Calculated properties

## C16H16O4S in P-1
r2SCAN+rVV10 results
nearest neighbours (C–H): 1.08 Å
nearest neighbours (C–O): 1.22 Å
nearest neighbours (H–S): 1.36 Å
nearest neighbours (C–C): 1.39 Å

## monoclinic AgTeS2O8 in C2/m
r2SCAN+rVV10 results
nearest neighbours (S–O): 1.44 Å
nearest neighbours (Te–O): 2.22 Å
nearest neighbours (Ag–O): 2.49 Å